Calculated properties

RPBE//rev-vdW-DF2 gives the reaction SiH(CH3)3* → SiH(CH3)2* + CH3* on Ru(0001) precovered with 5.9 CH3 per nm² (1.02 nm² cell) (remark: only an estimate, as no saddle converged; the clean surface's value is doubtful) a transition-state energy relative to that on the clean surface, both referenced to the gas phase of -0.13 eV.
RPBE//rev-vdW-DF2 gives Si3H8* → SiH3SiHSiH3* + H* on Ni/Si-terminated NiSi(111) with 1.7 preadsorbed CH2CHCH2 per nm² (lateral cell area: 1.16 nm²) (remark: not checked against measurements) a reaction energy relative to isolated adsorbed species, without coadsorbate interactions of -1.22 eV.
rev-vdW-DF2 gives inward diffusion of F at the Ru/Si-terminated CsCl-type RuSi(110) surface (1.4 F atoms/nm², from its most stable site on the surface to that up to 2.15 Å deep) (remark: not checked against measurements; the shallow and deep sites lie at nearly one depth; the saddle leads to a state with a displaced host atom) an energy barrier for the entire pathway, neglecting zero-point vibrational energy of 5.14 eV.
r2SCAN+rVV10 gives the band of the Si-H stretch of SiH bonded to three Si (2 modes per cell) at the reacting site after the step Br* + H* → HBr(g) (at two bonded surface atoms (Ge-Br and Ge-H)) on otherwise hydrogen-terminated Si(110) surface (A_cell = 1.3 nm²) (remark: the product may have lower forms) a harmonic band position averaged over modes with intensities as weights of 2141 cm⁻¹, an anharmonic vibrational frequency in the Morse approximation of 2061 cm⁻¹ and a harmonic frequency of the deuterated isotopologue (D replacing H) of 1540 cm⁻¹.
HISS gives vacant O site near the boundary between non-crystalline HfO2 and non-crystalline SiO2 (2.9 Å into the amorphous HfO2 from interface 2, total charge +1, reaction: H in the O vacancy → the vacancy + H on a nearby anion) (remark: one path at one site in one model; not checked against measurements) a forward activation energy of 3.50 eV.
PBEsol ΔSCF on r2SCAN+rVV10 geometries gives a C atom (in a molecule with no bond to the surface; bonded to H, 2 C and Zr; one of 5 alike) of intact adsorbed ZrCp(NMe2)3 on low-cristobalite SiO2 (101) facet carrying trimethylsilyloxy groups at 2.4/nm² and OH at 2.4/nm² (adsorbed at an areal density of 0.61/nm²) (remark: not checked against measurements; one of several forms of this termination) a C 1s ΔBE relative to C bonded to H, 2 C and Zr in gaseous CpZr(NMe2)3 of -0.75 eV.
harmonic transition-state theory on optB88-vdW//rev-vdW-DF2 predicts that Mo((CH3)3CN)2(N(CH3)2)2* → Mo((CH3)3CN)2(N(CH3)2)* + N(CH3)2* on Mo(321) at an B precoverage of 16.2 nm⁻² (lateral cell area: 1.67 nm²) (remark: the same calculation in rev-vdW-DF2 missed its lab check on clean surfaces' barriers; may be too fast, as any rise to the separated fragments isn't counted) has a base-10 logarithm of the reactive sticking coefficient at 300 °C of 0.0.
LAK on r2SCAN geometries predicts that GaAlAs2 (P-4m2) with Si on 3.12% of the Ga sites (3.4×10²⁰ cm⁻³) (ordered alloy, periodic array of neutral dopants, at the undoped r2SCAN lattice, no spin-orbit coupling) (remark: the same calculation in HSE06 missed its lab check; the sampled k-points may miss some valleys) has a shift of the absorption edge to higher energy in the dopant-free host with the same number of extra electrons in jellium of 0.182 eV, a Drude effective mass of the pure host with as many conduction electrons on a homogeneous positive background of 0.311 mₑ and an unscreened plasma energy E_p of the undoped host with an equal conduction-electron density on a uniform positive background of 1.23 eV.
r2SCAN ΔSCF gives a N–F defect pair (NO–FO) in zircon (ZrSiO4) (charge 0, atom: Si with 2 O at 1.61 Å, 1 N at 1.62 Å and 1 F at 1.71 Å, 1.6 Å from the defect) (remark: such values missed their lab check; the frozen core may make Si's shifts 10 to 20% too large) a binding-energy shift of the Si 2p photoemission peak from its position in the defect-free material of -0.06 eV, a Si 2p BE shift due to initial-state effects, relative to the perfect lattice of 0.08 eV and a screening contribution to the Si 2p binding-energy shift with respect to the pristine crystal of -0.14 eV.
r²SCAN predicts that cleavage on the (100) plane of TiSi2 (Cmcm) (C49 structure, axes a < c < b, cut through an atomic plane whose atoms are split between the two faces, 1 Ti + 1 Si per cell outermost on one face and 1 Ti + 3 Si per cell on the other) (remark: r2SCAN probably overstates the clean faces' magnetism; this cut was chosen for its relaxed work, and a flat one may break fewer bonds) has a tensile stress across the cleavage plane when rigidly opened by 1.4 Å of 15.5 GPa, a tensile stress across the cleavage plane when rigidly opened by 1.9 Å of 8.04 GPa, a tensile stress across the cleavage plane when rigidly opened by 2.6 Å of 3.57 GPa and a tensile stress across the cleavage plane when rigidly opened by 3.6 Å of 1.52 GPa.
r2SCAN with semicore states predicts that an O atom (bonded to 1 In, 1 Ga and 1 Zn at 1.81 to 2.10 Å) in amorphous oxide with a metal composition of In:Ga:Zn = 2:3:1 (quenched, defect-free, sample ID 3) (remark: such values missed their lab check; a learned potential made the glass) has a ¹⁷O C_Q of 6.14 MHz.
LAK on r2SCAN geometries predicts that an O atom (bonded to 1 In, 1 Ga and 1 Zn; 3.18 Å from the defect) at an O vacancy holding one H (charge -1; as H on metal; the missing O was bonded to 1 In, 2 Ga and 1 Zn; nearest metals Zn at 1.9 Å, Ga at 1.9 Å, In at 2.5 Å, Ga at 2.9 Å and Ga at 3.1 Å) in non-crystalline InGaZnO4 (remark: such values missed their lab check; a learned potential made the glass; it may ionize in a larger cell; metals trap two of the electrons, and in HSE06 such forms are almost never as stable as charge +1; includes a lasting rearrangement of the glass) has a ¹⁷O C_Q of 5.00 MHz.